orthorhombic WO2 / DFT-r2SCAN / oxygen evolution overpotential η 1.75 V / free energy change from *OH to *O 0.28 eV / OH adsorption free energy -1.24 eV / absolute difference between 1.6 eV and the free energy change of the OH-to-O step 1.32 eV
Ag30 Cu4 I32 Te3 (space group P2, #3), (0 0 1)-oriented surface / r²SCAN+rVV10 / γ_surf 0.07 J m-2